At the r2SCAN meta-GGA level, yttrium copper tin sulfide (Y₃CuSnS₇) (P6₃) shows a mean Bader atomic volume of yttrium of 14.8 Å3, a mean Bader atomic volume of copper of 13.6 Å3, a mean Bader atomic volume of tin of 16.1 Å3 and a mean Bader atomic volume of sulfur of 26.1 Å3.

At the r2SCAN meta-GGA level, the Y-Pb compound YPb₂ (Cmcm) shows a maximum ρλ over the transport axes of 19.9 ×10⁻¹⁶ Ω m².

According to r2SCAN+rVV10, Y8As4Se3 (C2/m) has an yttrium 4d occupation number per atom of 2.1, an arsenic 4s occupation number per atom of 1.5, an As 4s-band center vs. EF (occupied states) of -11.30 eV, an arsenic 4p occupation number per atom of 3.9, an As 4p-band center vs. EF (occupied states) of -3.20 eV and a selenium 4p occupation number per atom of 4.6.

At the r2SCAN meta-GGA level, the Hf-Ru-Ga compound Hf₂RuGa₂ (P4/mbm) shows an electric field gradient Vzz at Hf of -11.1 ×10²¹ V/m², a (Vxx − Vyy)/Vzz at the Hf site of 0.62, a magnitude of the Hf quadrupole coupling constant of 904 MHz, a highest nuclear quadrupole resonance frequency of hafnium of 186 MHz, an electric field gradient Vzz at Ru of 11.2 ×10²¹ V/m² and a (Vxx − Vyy)/Vzz at the Ru site of 0.00.